cuprite Cu2O, F_O, 1/8 substitution / GGA-PBE / length of lattice vector a 4.345 angstrom / ⟨d⟩ from the doped site to its 4 NNs 2.043 angstrom / relative variation of the volume per atom 3.266 %
HfZrSi2 in Pmc21, (010) surface, 5.3 Å film / GGA-PBEsol / density of states N(E) averaged over approximately EF ± 0.2 eV 1.025 states/eV per atom
Ba2ZrTiO6 in #99, Cl_O (next to 2 Zr), 1/24 substitution / RPBE (remark: doubtful: it includes the strain energy of another functional's geometry) / energy of substitution 4.23 eV
Sr4As2O, thin film exposing the (100) face, slab thickness of about 7 Å, indexed in the ordered cell, Sr atoms nearest the surface replaced with Pb / DFT-LDA / theoretical energy band gap 0.00 eV